Computed values

Within transition-state theory on RPBE//r2SCAN+rVV10, the etch step (*NH)(*O)2SiF + HF(g) → (*NH)(*O)SiF2 + *OH (HF breaking the Si-O back bond; NH in place of one of the site's O neighbours) on α-cristobalite SiO2(101) with 4.9 single silanols per nm² (1.63 nm² cell) (remark: r2SCAN+rVV10 missed its lab check on barriers) is found to have a common logarithm of the rate in s⁻¹ per empty site for crossing the barrier from the gas at 1 Torr and 25 °C of -17.6, a common logarithm of the rate in s⁻¹ per empty site for crossing the barrier from the gas at 1 Torr and 250 °C of -9.2, a common logarithm of the rate in s⁻¹ per empty site for crossing the barrier from the gas at 1 Torr and 600 °C of -4.6, a common logarithm of the rate coefficient in s⁻¹ for crossing the barrier from the adsorbed state at 25 °C of -13.1, a common logarithm of the rate coefficient in s⁻¹ for crossing the barrier from the adsorbed state at 250 °C of -2.3 and a common logarithm of the rate coefficient in s⁻¹ for crossing the barrier from the adsorbed state at 600 °C of 3.4.
The reaction Si2H6(g) + H* → Si2H5* + H2(g) (exchange with a surface group; the molecule's Si atom gives one of its own H atoms to the leaving group, and takes the surface's) at a surface Si atom on H-terminated Si(110) (1.25 nm² surface cell) was studied in transition-state theory on ωB97M-V//r2SCAN+rVV10 (remark: not checked against measurements), where its lg(r/s⁻¹) per free surface site, gas → TS, 1 Torr, 400 °C equals -10.5, its lg(r/s⁻¹) per free surface site, gas → TS, 1 Torr, 600 °C equals -7.1, its lg(r/s⁻¹) per free surface site, gas → TS, 1 Torr, 800 °C equals -5.0, its lg(r/s⁻¹) per free surface site, gas → TS, 1 Torr, 1000 °C equals -3.4, its log10 of the rate coefficient in s⁻¹ for crossing the barrier out of the adsorbed state at 400 °C equals -2.7 and its log10 of the rate coefficient in s⁻¹ for crossing the barrier out of the adsorbed state at 600 °C equals 1.0.
Within transition-state theory on rev-vdW-DF2//r2SCAN+rVV10, the reaction Si3H8(g) → SiH(SiH3)2* + H* (dissociative adsorption; SiH(SiH3)2 goes to the Ge atom and H to the Si atom) at neighbouring atoms of two dimers in one row (bare Si and bare Ge) on clean Si(001)-2×1 (2.36 nm² cell) (remark: r2SCAN+rVV10 missed its lab check on barriers; a state with two lone dangling bonds may have a lower, spin-polarized form) is found to have a lg(r/s⁻¹) per free surface site, gas → TS, 1 Torr, 400 °C of 2.3, a lg(r/s⁻¹) per free surface site, gas → TS, 1 Torr, 600 °C of 2.0, a lg(r/s⁻¹) per free surface site, gas → TS, 1 Torr, 800 °C of 1.8, a lg(r/s⁻¹) per free surface site, gas → TS, 1 Torr, 1000 °C of 1.7, a log10 of the rate coefficient in s⁻¹ for crossing the barrier out of the adsorbed state at 400 °C of 9.0 and a log10 of the rate coefficient in s⁻¹ for crossing the barrier out of the adsorbed state at 600 °C of 9.8.
The reaction H2O(g) → OH* + H* (dissociative adsorption; OH goes to the Si atom and H to the C atom) at an atom of a step's edge and a top atom bonded to it (bare C and bare Si) on otherwise H-covered 4H-SiC(0001) with bilayer steps (2.62 nm² cell) was studied in transition-state theory on RPBE//r2SCAN+rVV10 (remark: r2SCAN+rVV10 missed its lab check on barriers), where its lg(r/s⁻¹) per free surface site, gas → TS, 1 Torr, 1600 °C equals 3.4, its log10 of the rate coefficient in s⁻¹ for crossing the barrier out of the adsorbed state at 1100 °C equals 12.1, its log10 of the rate coefficient in s⁻¹ for crossing the barrier out of the adsorbed state at 1350 °C equals 12.2 and its log10 of the rate coefficient in s⁻¹ for crossing the barrier out of the adsorbed state at 1600 °C equals 12.3.
The ligand transfer F* + AlCl(CH3)2 → Cl* + AlF(CH3)2, which hands Cl to a top Al atom (originally bonded to 3 O and 3 F) on fluorinated α-Al2O3(0001) with 15.3 F/nm² (1.37 nm² surface cell) was studied in transition-state theory on ωB97M-V//r2SCAN+rVV10 (remark: r2SCAN+rVV10 missed its lab check on barriers; a surface atom is also pulled from its site; the products lie above the transition state), where its log10 of the pseudo-first-order rate constant in s⁻¹ per free site, from the gas at 1 Torr and 150 °C equals -11.6, its log10 of the pseudo-first-order rate constant in s⁻¹ per free site, from the gas at 1 Torr and 250 °C equals -9.3, its log10 of the pseudo-first-order rate constant in s⁻¹ per free site, from the gas at 1 Torr and 350 °C equals -7.6, its log10 of the unimolecular rate constant in s⁻¹ at 150 °C, adsorbed state to transition state equals -4.1, its log10 of the unimolecular rate constant in s⁻¹ at 250 °C, adsorbed state to transition state equals -1.0 and its log10 of the unimolecular rate constant in s⁻¹ at 350 °C, adsorbed state to transition state equals 1.1.